cleavage of the SiHBr–Br bond in gas-phase SiHBr2 / PBE0-D3(BJ)//ωB97X-D3(BJ) (remark: not checked against measurements) / bond dissociation energy at 0 K: 2.85 eV
cleavage of the AlI–H bond in gas-phase AlHI / CCSD(T)//ωB97X-D3(BJ) (remark: not checked against measurements) / bond dissociation energy at 0 K: 1.55 eV
cleavage of the TiHF–F bond in gas-phase TiHF2 / B2GP-PLYP-D3(BJ)//ωB97X-D3(BJ) (remark: not checked against measurements) / bond dissociation energy at 0 K: 6.38 eV
the gas-phase dissociation ZrMe2 → ZrMe + CH3 / CCSD(T)//ωB97X-D3(BJ) (remark: not checked against measurements; a ground state's spin is unsure; spin-contaminated) / bond dissociation energy at 0 K: 2.84 eV
the gas-phase dissociation HfCp2(OMe)2 → HfCp(OMe)2 + Cp / r2SCAN-D4//ωB97X-D3(BJ) (remark: not checked against measurements) / bond dissociation energy at 0 K: 3.45 eV
gas-phase dissociation EtCHO → CH2CH2CHO + H, parent molecule: propanal / PBE0-D3(BJ)//ωB97X-D3(BJ) (remark: not checked against measurements) / bond dissociation energy at 0 K: 4.15 eV
cleavage of the Rh(NH2)–F bond in gas-phase RhF(NH2) / r2SCAN-D4//ωB97X-D3(BJ) (remark: not checked against measurements; a ground state's spin is unsure) / bond dissociation energy at 0 K: 4.42 eV
loss of NH2 from TiCl3(NH2) to give TiCl3 in the gas phase / B2GP-PLYP-D3(BJ)//ωB97X-D3(BJ) (remark: not checked against measurements) / bond dissociation energy at 0 K: 3.51 eV